T-phase (P42/nmc) Hf0.5Zr0.5O2 (001) film with 6 layers of metal ions and vacuum on both sides, 3.6 × 3.6 × 5.2 Å cell setting, Hf/Zr ordered in alternate layers, 1 O removed per 26 Å² of each surface and 2 Cl added per atom removed
functional: r2SCAN+rVV10
remark: not checked against measurements; the film left that phase as it relaxed, and what it became depends on the search; the k-mesh can miss a band edge
E_vac − E_VBM averaged over both surfaces: 8.38 eV
electron affinity averaged over both surfaces: 4.21 eV
computed electronic band gap (counting any surface states): 4.2 eV

a free-standing (010) film of 2 cation layers cut from antipolar orthorhombic (Pbca) ZrO2, indexed on a 10.1 × 5.3 × 5.1 Å cell, bare
functional: HSE06 on r2SCAN+rVV10 geometries
remark: not checked against measurements; the film left that phase as it relaxed, and what it became depends on the search; the k-mesh can miss a band edge
E_vac − E_VBM averaged over both surfaces: 8.95 eV
electron affinity averaged over both surfaces: 3.70 eV
computed electronic band gap (counting any surface states): 5.2 eV

T-phase (P42/nmc) HfO2 (001) film with 5 layers of metal ions and vacuum on both sides, indices based on a 3.6 × 3.6 × 5.2 Å unit cell, bare surfaces
functional: HSE06 on r2SCAN+rVV10 geometries
remark: not checked against measurements; it may have no barrier to the lower form; only metastable; the k-mesh can miss a band edge
E_vac − E_VBM averaged over both surfaces: 8.41 eV
electron affinity averaged over both surfaces: 3.05 eV
computed electronic band gap (counting any surface states): 5.4 eV

3-cation-layer rutile (P42/mnm) TiO2(101) slab in vacuum, before adsorption
functional: r2SCAN+rVV10
remark: not checked against measurements; the k-mesh can miss a band edge
E_vac − E_VBM averaged over both surfaces: 6.79 eV
electron affinity averaged over both surfaces: 4.50 eV
computed electronic band gap (counting any surface states): 2.3 eV

a free-standing (001) film of 4 cation layers cut from α-PbO2-type (Pbcn) SnO2, indexed on a 4.7 × 5.7 × 5.2 Å cell, bare
functional: r2SCAN+rVV10
remark: not checked against measurements; it may have no barrier to the lower form; only metastable; the k-mesh can miss a band edge
depth of the valence band maximum below the higher of the two surface vacuum levels: 7.58 eV
E_vac − E_VBM at the surface with the lower E_vac: 7.39 eV
χ (face with higher E_vac): 6.47 eV
lower-vacuum-level-side electron affinity: 6.28 eV
computed electronic band gap (counting any surface states): 1.1 eV